Computed values

- (010)-oriented In$_3$GaPAs$_3$ surface (space group Cm, #8), 6.3 Å thin film: HSEsol ionization potential 5.46 eV
- (010)-oriented Ge$_2$Si$_5$C surface (space group Cm, #8), 5.5 Å thin film: HSE06 (remark: doubtful: the cells may differ in a second way, such as a distortion that only some of them made, so their differences needn't come from the stated change) ionization potential 5.13 eV